Calculated properties

Q: What does PET-OMat-S (machine-learned potential) give for Ca2SnPCl3 [P4/mmm]?
A: The ΔH_f is -1.6 eV atom⁻¹.